We ran WC on the Bi<sub>Ru</sub> defect in marcasite-type ruthenium ditelluride (1 in 8) (remark: doubtful: it includes the strain energy of another functional's geometry) and found that its ΔE<sub>sub</sub> is 2.6 eV.
When the (001) facet of BaFe<sub>2</sub>Se<sub>3</sub> (Pnma) (8.9 Å film) is calculated with PBEsol (remark: not the ground state), the total magnetic moment per atom is 0.6 Bohr magnetons per atom.
We ran PBE on the (100) facet of Nb<sub>4</sub>CN<sub>2</sub> (I4/mmm) (11.1 Å film) and found that its density of states N(E) averaged over approximately E<sub>F</sub> ± 0.2 eV is 0.512 states/eV per atom.
When the V<sub>Se</sub> (q = 0) defect in a sheet of niobium diselenide (under +2.4% of biaxial strain in its plane, 36-atom cell) is calculated with PBEsol, the z<sub>max</sub> − z<sub>min</sub> of the atomic positions is 3.363 Å, the mean outward relaxation of the nearest neighbours around the defect is 0.302 Å and the largest displacement magnitude among host-lattice atoms is 0.794 Å.